Calculated properties

GGA-PBEsol run on CdSc2O4 (Fd-3m) finished: bulk modulus K = 153 GPa
DFT-LDA run on VGe2 (Pnma, #62) finished: DOS within ~0.4 eV of E_F = 0.721 states/eV per atom